First-principles data

- NiAs in F-43m: PBE calculated bandgap 0.0 eV; vs measured: NiAs (niccolite, P63/mmc): band gap 0 eV (metallic, no gap)
- tetragonal SnSi₂CGe₂ in No. 119: r2SCAN calculated bandgap 0.0 eV
- rhombohedral Ti₂NbTa₂C₅ in No. 160, under an applied pressure of 4.5 GPa: r2SCAN volumetric strain -1.450 %
- SnGe4SSe4 in C2/m: optB88-vdW formation enthalpy -0.3 eV/atom
- cubic lanthanum disilicide in No. 213: PET-OMat-S (machine-learned potential) (remark: without LO-TO splitting) highest optical phonon frequency at Γ 408 1/cm
- rhombohedral Zr₂Ti₂VN₅ in No. 166, under biaxial strain of -1.6% in the (0001) plane: LDA calculated bandgap 0.0 eV
- trigonal WMoRh₃Al₇ in No. 149: MACE-MPA-0 (machine-learned potential) softest optical mode frequency at q = 0 (negative if unstable) 66.41 1/cm
- monoclinic BiSb₃Te₆ in No. 12: PBE+D3(BJ) ΔE vs. Pm order -0.354 meV atom⁻¹
- trigonal In₃GaSe₃S in No. 156, under biaxial strain of -1.6% in the (0001) plane: HSE06@PBE calculated bandgap 1.4 eV
- BaTaO3 in P63/mmc: PBEsol D(E) averaged from about 0.4 eV below to about 0.4 eV above EF 0.221 states/eV per atom
- monoclinic SnGeSiO₆ in No. 3: PBE lattice parameter along the a axis 5.397 angstrom, unit-cell parameter b 6.035 angstrom, lattice parameter c 5.538 angstrom, mass density 3.297 g cm⁻³, average nearest-neighbor distance 1.702 angstrom, interaxial angle β in the conventional cell 118.3 °
- monoclinic Sn₂GeSi₇ in No. 8, under biaxial strain of -1% in the (010) plane: GLLB-SC calculated direct gap Eg,dir 0.853 eV